Within r²SCAN+rVV10, Ta_3 cluster on 1L-MoSe2 (not reacted with the substrate) (remark: this method missed its lab check; rests on an intact structure that is metastable against reacting with the surface) is found to have a heaped or upright minus flat-lying energy difference of 1.08 eV.

Within r²SCAN with a full core hole, an O atom (neighbours Ga at 1.88 Å (which has 5 O), Zn at 1.96 Å (5 O), Zn at 2.00 Å (4 O), Zn at 2.13 Å (5 O)) in non-crystalline Ga-Zn oxide of metal composition Ga:Zn = 1:1 (defect-free, melt-quenched sample 3, broadened by 1 eV, energy scale aligned to the experimental peak of ZnO) (remark: such values missed their lab check; a learned potential made the glass) is found to have an O K-edge absorption onset at a cross section of 0.25 Mb of 532.35 eV, a normalized first moment of the O K-edge XAS spectrum over 528–548 eV of 538.93 eV, an energy of the 1st of 2 peaks in the oxygen K-edge X-ray absorption spectrum of 534.5 eV and an energy position of oxygen K-edge XANES peak 2 of 2 of 540.1 eV.

Within r²SCAN on r²SCAN+rVV10 geometries, the reaction Sr-O + HCl → Sr-Cl + H-O of one molecule with one Sr-O bond in vitreous SrTiO3 (at a representative 2.59 Å Sr–O bond, with the attacked Sr coordinated by 7 O, and the leaving O by 1 Ti and 3 Sr at 89°, 97° and 110° to that bond) (remark: the same calculation in r2SCAN+rVV10 missed its lab check on reaction energies; a learned potential made the glass; other bonds change too; the search is unsure in glasses with a metal; the molecule falls apart with no barrier; includes a lasting rearrangement of the glass) is found to have a ΔE_rxn (vs. free molecule + empty glass, negative = favourable) of -0.05 eV.

An O atom (bonded to 4 In at 2.12 to 2.25 Å) in non-crystalline In-Ga oxide of metal composition In:Ga = 3:1 (pristine, quenched model 8) was studied in HSE06 on r²SCAN geometries (remark: such values missed their lab check; a learned potential made the glass), where its ¹⁷O QCC (C_Q) equals 3.14 MHz.